Simulation summary

CuMn3O4 (R3m, No. 160) / r²SCAN / net magnetic moment: 0.00 μB/atom
zinc indium selenide (P-42m, No. 111) / r2SCAN+rVV10 / net magnetic moment: 0.00 μB/atom